DFT results

Within DFT (LDA), CdHgSSe (Cm, monoclinic) (remark: doubtful: it includes the strain energy of another functional's geometry) is found to have an excess enthalpy over a mechanical mixture of R3m Hg2SSe and R3m Cd2SSe of 1.087 meV per atom.